Computed values

Q: What does r2SCAN meta-GGA give for Sc2HfRh3Ge3 [No. 38]?
A: The Re(ε) at 633 nm is 5.9 and the imaginary part of the dielectric function at 633 nm is 15.

Task: estimate the r2SCAN+rVV10 result for La4SbTe2S [No. 10].
Answer: occupied Sb 5p band centre relative to EF -2.52 eV, per-atom electron population of the occupied Te(5s) states 1.6, occupied Te 5s band centre relative to EF -11.99 eV, per-atom electron population of the occupied Te(5p) states 4.4, occupied Te 5p band centre relative to EF -3.72 eV and per-atom electron population of the occupied S(3p) states 4.5

Task: estimate the r2SCAN meta-GGA result for MgZrRhIr [F-43m].
Answer: Mg–Ir nearest-neighbor distance 2.76 angstrom, Mg–Rh nearest-neighbor distance 2.76 angstrom and Zr–Rh nearest-neighbor distance 2.76 angstrom

Q: What does r2SCAN meta-GGA give for NbOsSb [No. 216]?
A: The C11 is 300 GPa, the C12 is 143 GPa and the C44 is 80.3 GPa.